Computed values

1. monoclinic Lu2O2(SeO4) in C2/c, #15: hybrid DFT (HSE06) calculated band gap Eg 5.18 eV